Calculated properties

With r²SCAN, we obtain for the (103) twin GB in NiSi (MnP prototype) (remark: not checked against measurements; a lower structure may exist) a grain boundary energy of 0.733 J/m² and an excess volume per area of 0.12 Å.

With HSE06, we obtain for a Si vacancy neighboring a N vacancy in β-N4Si3 (charge 0, spin 1/2, on the N site with 3 Si at a mean 1.73 Å, about Cs symmetry, nucleus: Si with 4 N at 1.63 to 1.77 Å, 4.28 Å from the atom with the most spin, mean of 2 alike) a net spin on the atom (in its Voronoi cell) of 0.002 electrons and a net d spin on the atom (in its PAW sphere) of 0.001 electrons.